Crystal	Symmetry	System	Functional	Remark	Result
SbInF6	R-3	-	PET-MAD-S 1.6+D3(BJ) (machine-learned potential)	-	bulk modulus 22 GPa
LiNaH4O2BrI	Pm, monoclinic	4 GPa	SCAN+rVV10	-	computed smallest direct gap 4.729 eV
ZnMgLa2N	P4/mmm, tetragonal	1.5 GPa	r2SCAN	without LO-TO splitting	highest zone-center phonon frequency 543 cm⁻¹
InPt2Sc	I-4m2, tetragonal	-	BEEF-vdW	-	formation energy -0.8 eV per atom
SnGaCa2	P4/mmm, tetragonal	-	OFR2	-	formation energy -0.5 eV per atom
AlB2P3	P3m1	at 10 GPa	HSE03	-	density of states within about 0.4 eV of the Fermi level 0.123 states/eV per atom
Ag2ScYS4	Cmm2, orthorhombic	-	HSE12s	-	volume 21 Å³ per atom
Pb2FrF5	I4/mmm, tetragonal	-	r2SCAN	-	mean electron effective mass 0.42 electron masses